DFT-r2SCAN run on F48 In8 P7 Ru1 (P-1, No. 2) finished: modulus of rigidity (G) = 4 GPa, E = 11 GPa
DFT-r2SCAN run on Ge1 Si1 Ti1 (C2/c, No. 15) finished: crystal density = 5.52 g/cm3, decomposition energy ΔE_d (compound minus competing phases) = 96 meV/atom, crystal binding energy relative to isolated atoms = 4.85 eV per atom, electronic density of states at the Fermi level N(E_F) = 0.36 per eV per atom
r2SCAN+rVV10 run on Al1 I6 Sb1(111) slab (C2/m, No. 12) finished: surface formation energy = 0.1 J m⁻²
DFT-r2SCAN run on As24 N8 Rh1 Sn15 Zn16 (P1, No. 1) finished: largest local moment = 0.24 μ_B, μ_0M_s = 0.00 T, abs((N_↑ − N_↓)/(N_↑ + N_↓)) at E_F = 0.00 %, energy of the lowest non-ferromagnetic order relative to the ferromagnetic state = -8 meV per magnetic atom